We ran DFT (r2SCAN) on hexagonal GdAgSn (P63mc, No. 186) and found that its nearest neighbours (Ag–Sn) is 2.81 Å and its nearest neighbours (Gd–Ag) is 3.08 Å. We ran DFT (r2SCAN) on Ca3Ru2O7 (P2/c) and found that its mean Bader charge (Ca) is 1.60 e, its mean Bader charge (Ru) is 1.83 e and its mean Bader charge (O) is -1.21 e.